formula & system & theory & remark & result \\
\hline
Y-doped InGaZnO₄ (R3m, 11.1% of Ga sites substituted, 1.4×10²¹ cm⁻³) & Ga and Zn on separate crystal planes, periodically arranged neutral dopants, cell fixed to the undoped r2SCAN one, spin-orbit interaction omitted & HSE06 on r2SCAN geometries & not checked against measurements & electron–dopant scattering potential (rms matrix element × cell volume) for states 0.73 Å⁻¹ apart and 1.51 eV from the band edge 51 eV Å³ \\
InAs:Sc (F-43m, N_Sc = 2.8×10²⁰ cm⁻³, 1.56% of In sites) & neutral dopants in a periodic supercell, lattice constants fixed at the undoped r2SCAN+rVV10 values, without SOC & TASK on r2SCAN geometries & not checked against measurements & electron–dopant scattering potential (rms matrix element × cell volume) for states 0.45 Å⁻¹ apart and 1.25 eV from the band edge 130 eV Å³ \\
InAs (F-43m) with B on 1.56% of the In sites (2.8×10²⁰ cm⁻³) & periodic array of neutral dopants, at the undoped r2SCAN+rVV10 lattice, no spin-orbit coupling & r²SCAN & not checked against measurements & electron–dopant scattering potential (rms matrix element × cell volume) for states 0.45 Å⁻¹ apart and 1.25 eV from the band edge 200 eV Å³ \\
InAs:Ga (F-43m, N_Ga = 5.6×10²⁰ cm⁻³, 3.12% of In sites) & neutral dopants in a periodic supercell, lattice constants fixed at the undoped r2SCAN+rVV10 values, without SOC & HSE06 on r2SCAN geometries & not checked against measurements & electron–dopant scattering potential (rms matrix element × cell volume) for states 0.90 Å⁻¹ apart and 1.27 eV from the band edge 65 eV Å³ \\
tungsten-doped GeO₂ in the rutile (P42/mnm) structure (W on 2.08% of Ge sites, 7.5×10²⁰ W atoms per cm³) & supercell with periodic neutral dopants, lattice constants from r2SCAN for the undoped host, mmm site, no spin-orbit & LAK on r2SCAN geometries & not checked against measurements; another form is close in energy, and other methods may prefer it & electron–dopant scattering potential (rms matrix element × cell volume) for states 0.62 Å⁻¹ apart and 1.07 eV from the band edge 30 eV Å³ \\
P4̅m2 InAlP₂ with Se at 6.8×10²⁰ cm⁻³ on 3.12% of P sites & ordered alloy, neutral dopants in a periodic supercell, undoped r2SCAN lattice parameters, without SOC & HSE06 on r2SCAN geometries & not checked against measurements & electron–dopant scattering potential (rms matrix element × cell volume) for states 1.11 Å⁻¹ apart and 0.14 eV from the band edge 89 eV Å³ \\